Calculated properties

clean Pt(111) surface versus an a-SiO2 surface with 4.1 OH groups per nm², initial uptake of tricarbonyl(trimethylenemethane)ruthenium after the inhibitor trimethoxy(propyl)silane (100 Pa; a layer with a one-molecule gap in each cell wherever it stays), gas-phase precursor at a pressure of 10 Pa
functional: transition-state theory on optB88-vdW//r2SCAN+rVV10 (no better than guessing on published processes)
remark: r2SCAN+rVV10 missed its lab check on sticking probabilities; first steps on ideal surfaces, not a film's selectivity; one patch of a glass that a learned potential made; the reference surface relaxed to a lower form; the slab has a lower form; this approach missed its lab check on selectivity; uptake on Pt(111) is rough
orders of magnitude by which uptake on Pt(111) is faster than on SiO2 at 150 °C: 4.6